First-principles data

rutile GeO2 (P42/mnm), vanadium (V, which isn't a vacancy) on Ge's site, net spin 1 μB at charge 0 and 2 μB at charge -1 by HISS (remark: such values missed their lab check) => vertical emission energy if radiative (electron capture at charge 0) 1.18 eV, vertical photoionization energy (electron release from charge -1) 3.16 eV, vertical emission energy if radiative (hole capture at charge -1) 1.88 eV, vertical photoionization energy (hole release from charge 0) 3.85 eV
the aqueous cleavage of the Si-H bond of SiH2(OH)-H by OH⁻, 3 further explicit waters, etchant at 1 mol/L, associative path by ωB97M-V/C-PCM//B3LYP-D4 (remark: this method missed its lab check) => Gibbs energy of the product complex relative to the separated reactants (25 °C) -94.2 kJ/mol